{"formula": "GeAsSe", "sg": "Pnna", "case": "interstitial Ag atom (Ag_i)", "xc": "DD-RSH-CAM", "remark": "this charge state isn't settled", "distance between Ag and its nearest neighbor Se in the +1 charge state [angstrom]": 2.57, "distance between Ag and its nearest neighbor Se in the -1 charge state [angstrom]": 2.57, "distance between Ag and its nearest neighbor Se in the -2 charge state [angstrom]": 2.56}
{"formula": "ordered Mg0.5Zn0.5Se", "sg": "P-4m2", "case": "Ag substituting for Zn (Ag_Zn), an ordered alloy", "xc": "r2SCAN+rVV10", "distance between Ag and its nearest neighbor Se in the 0 charge state [angstrom]": 2.59, "displacement of Ag from the lattice site in charge state 0 [angstrom]": 0.03, "distance between Ag and its nearest neighbor Se in the -1 charge state [angstrom]": 2.63, "displacement of Ag from the lattice site in charge state -1 [angstrom]": 0.02}